Computed values

With r2SCAN, we obtain for an O atom (bonded to 2 Ga and 1 Zn; 3.26 Å from the defect) at an O vacancy with one H 3.4 Å away (charge +1; as H on metal; the missing O was bonded to 2 Ga and 1 Zn; the metals nearest to the vacant site are Ga at 1.7 Å, Ga at 2.0 Å, Zn at 2.1 Å, Ga at 3.3 Å and Zn at 3.4 Å) in amorphous Ga-Zn-O with Ga:Zn = 2:1 (remark: not checked against measurements; a learned potential made the glass; without the cell's charged background, about 0.2 eV higher per unit of positive charge; with the core hole its sign may differ) an initial-state O 1s binding energy relative to the average for oxygen in the defect-free film of 0.09 eV and an initial-state O 1s core-level binding energy shift relative to the same atom in the defect-free structure of -0.01 eV. With r2SCAN, we obtain for an O atom (bonded to 3 In and 1 Ga; 2.59 Å from the defect) at an O vacancy with one H 2.8 Å away (charge -1; as H on metal; the missing O was bonded to 3 In and 1 Ga; the metals nearest to the vacant site are Ga at 1.4 Å, In at 2.0 Å, In at 2.5 Å, In at 3.6 Å and Ga at 3.9 Å) in a-InGaZnO (In:Ga:Zn = 3:1:1) (remark: not checked against measurements; a learned potential made the glass; metals trap two of the electrons, and in HSE06 such forms are almost never as stable as charge +1; without the cell's charged background, about 0.2 eV higher per unit of positive charge; with the core hole its sign may differ) an initial-state O 1s binding energy relative to the average for oxygen in the defect-free film of 0.78 eV and an initial-state O 1s core-level binding energy shift relative to the same atom in the defect-free structure of -0.01 eV. With r2SCAN, we obtain for an O atom (bonded to 1 In and 3 Zn; 3.86 Å from the defect) at interstitial H (charge +1; as a hydroxyl; nearest metals Zn at 2.4 Å, Zn at 2.5 Å, In at 2.6 Å, In at 2.7 Å and In at 2.7 Å) in amorphous In-Zn-O with In:Zn = 1:3 (remark: not checked against measurements; a learned potential made the glass; without the cell's charged background, about 0.2 eV higher per unit of positive charge; with the core hole its sign may differ) an initial-state O 1s binding energy relative to the average for oxygen in the defect-free film of -0.31 eV and an initial-state O 1s core-level binding energy shift relative to the same atom in the defect-free structure of 0.13 eV. Calculations on an O atom (bonded to 2 Ga; 3.06 Å from the defect) at interstitial H (charge -1; as H on metal; nearest metals Ga at 1.7 Å, Ga at 1.8 Å, Ga at 2.8 Å, Ga at 3.0 Å and Ga at 3.6 Å) in amorphous Ga-Zn-O with Ga:Zn = 5:1 with r2SCAN (remark: not checked against measurements; a learned potential made the glass; usually not the lowest form at this charge; includes a lasting rearrangement of the glass; without the cell's charged background, about 0.2 eV higher per unit of positive charge; with the core hole its sign may differ) yield an initial-state O 1s binding energy relative to the average for oxygen in the defect-free film of -0.53 eV and an initial-state O 1s core-level binding energy shift relative to the same atom in the defect-free structure of 0.06 eV. Calculations on an O atom (bonded to 2 In, 1 Ga and 1 Zn; 2.78 Å from the defect) at an O vacancy with one H 3.5 Å away (charge -1; as H on metal; the missing O was bonded to 1 In and 3 Zn; the metals nearest to the vacant site are In at 1.6 Å, In at 1.8 Å, Zn at 2.0 Å, Zn at 3.6 Å and In at 3.9 Å) in a-InGaZnO4 (cooling rate 270 K/ps) with r2SCAN (remark: not checked against measurements; a learned potential made the glass; metals trap two of the electrons, and in HSE06 such forms are almost never as stable as charge +1; includes a lasting rearrangement of the glass; without the cell's charged background, about 0.2 eV higher per unit of positive charge; with the core hole its sign may differ) yield an initial-state O 1s binding energy relative to the average for oxygen in the defect-free film of 0.27 eV and an initial-state O 1s core-level binding energy shift relative to the same atom in the defect-free structure of 0.27 eV. Calculations on an O atom (bonded to 1 Ga and 3 Zn; 3.29 Å from the defect) at an O vacancy (charge +2; the missing O was bonded to 1 Ga and 2 Zn; nearest metals Zn at 2.0 Å, Zn at 2.7 Å, Ga at 2.7 Å, Zn at 2.8 Å and Zn at 3.0 Å) in amorphous Ga-Zn-O with Ga:Zn = 1:5 with r2SCAN (remark: not checked against measurements; a learned potential made the glass; includes a lasting rearrangement of the glass; without the cell's charged background, about 0.2 eV higher per unit of positive charge; with the core hole its sign may differ) yield an initial-state O 1s binding energy relative to the average for oxygen in the defect-free film of 0.83 eV and an initial-state O 1s core-level binding energy shift relative to the same atom in the defect-free structure of 0.34 eV. Calculations on an O atom (neighbours Zn at 1.94 Å (which has 4 O), Zn at 1.98 Å (4 O), Zn at 2.02 Å (3 O), Zn at 2.07 Å (4 O); 2.95 Å from the defect) at an O vacancy holding one H (charge +1; as H on metal; the missing O was bonded to 1 In and 3 Zn; nearest metals Zn at 2.0 Å, Zn at 2.2 Å, In at 2.6 Å, Zn at 2.7 Å and Zn at 3.2 Å) in amorphous In-Zn-O with In:Zn = 1:5 with r2SCAN (remark: not checked against measurements; a learned potential made the glass; without the cell's charged background, about 0.2 eV higher per unit of positive charge; with the core hole its sign may differ) yield an initial-state O 1s binding energy relative to the average for oxygen in the defect-free film of 0.00 eV and an initial-state O 1s core-level binding energy shift relative to the same atom in the defect-free structure of 0.30 eV. With r2SCAN, we obtain for an O atom (bonded to 3 Ga; 3.48 Å from the defect) (the lower in shift of 2 such) at an O vacancy (charge +2; the missing O was bonded to 3 Ga; nearest metals Ga at 2.2 Å, Ga at 2.6 Å, Ga at 2.9 Å, Ga at 3.1 Å and Ga at 3.1 Å) in amorphous In-Ga-O with In:Ga = 1:5 (remark: not checked against measurements; a learned potential made the glass; without the cell's charged background, about 0.2 eV higher per unit of positive charge; with the core hole its sign may differ) an initial-state O 1s binding energy relative to the average for oxygen in the defect-free film of 0.45 eV and an initial-state O 1s core-level binding energy shift relative to the same atom in the defect-free structure of 0.13 eV.